formula  system  theory  remark  length of the shortest silicon–silicon bond [Å]  d_max(Si–Si) [Å]  Si(surface)-O(adsorbate) bond distance [Å]
clean Si(100)-p(2×2) surface with asymmetric dimers  surface Si atom (bonded to 3 Si, and to O of the adsorbate; 0.3 Å below the adsorbate-free surface's top heavy atom) beside reacted CF3COOH (split into C2F3O2 (on Si) and H (on Si)), θ = 0.85 nm⁻²  r2SCAN+rVV10  other products may be lower  2.33  2.50  1.72